DFT results

At the PBEsol on r²SCAN geometries level, Ir_Ti in cubic TiC [Fm3̄m] (remark: not checked against measurements) shows a defect formation energy of dissolved Ir, chemical potentials fixed by bulk Ir and bulk Ti of 3.60 eV.
According to rev-vdW-DF2 on r²SCAN+rVV10 geometries, one CO2 molecule in B-doped silica glass with B/Si = 4/15 (simulated as Si₃₀B₈O₇₂) (at one cell's lowest site, centred 2.85 Å from the nearest atom of the undisturbed glass, closest contact C to O 2.86 Å) (remark: not checked against measurements; the glass is a bond-switching model) has an E_sol (vs. free gas, < 0 if bound) of -0.39 eV.
At the PBEsol on r²SCAN geometries level, Sn_N in cubic TiN [Fm3̄m] (rich limits set by the pure elements or spontaneous vacancies, ignoring other compounds) (remark: not checked against measurements) shows a heat of solution of bulk tin at the Ti-rich limit of 8.54 eV and a heat of solution of bulk tin at the N-rich limit of 11.08 eV.
At the r2SCAN level, Os_N in hexagonal TaN [P6̄2m] (rich limits set by the pure elements or spontaneous vacancies, ignoring other compounds) (remark: not checked against measurements; may not be converged with the cell's size) shows a heat of solution of bulk osmium at the Ta-rich limit of 6.17 eV and a heat of solution of bulk osmium at the N-rich limit of 8.87 eV.
According to RPBE on rescaled r²SCAN geometries, P trapped at a vacancy of Nb in NbSi2 [P6222] (P next to 4 Nb and 9 Si, host Si displaced off the lattice sites, including the vacancy's formation, P taken from PH3 with release of H2, removed Nb referred to the pure element) (remark: not checked against measurements) has an E_sol (no ZPE) of 4.39 eV and an impurity solution energy after r2SCAN zero-point correction of 4.21 eV.
According to r2SCAN, Ru interstitial in a-TiSi₂O₆ (charge +1, Fermi level at mid-gap, mean over cells' lowest sites) (remark: not checked against measurements; a learned potential made the glass; charge or spin leaves the guest in some cells) has an insertion energy relative to bulk Ru of 2.48 eV and a solution energy relative to a free Ru atom of -3.79 eV.
According to r2SCAN, Co_O in tetragonal IrO₂ [P4₂/mnm] (rich limits set by the pure elements or spontaneous vacancies, ignoring other compounds) (remark: not checked against measurements) has a heat of solution of bulk cobalt at the Ir-rich limit of 3.12 eV and a heat of solution of bulk cobalt at the O-rich limit of 4.55 eV.
At the PBE0-D3(BJ) on r²SCAN+rVV10 geometries level, one NO molecule in low-density amorphous SiO₂ network (at one cell's lowest site, centred 3.28 Å from the nearest atom of the undisturbed glass, closest contact N to O 3.12 Å) (remark: not checked against measurements; the glass is a bond-switching model; the search can miss sites where the gas takes an electron or reacts) shows an E_sol (vs. free gas, < 0 if bound) of -0.25 eV.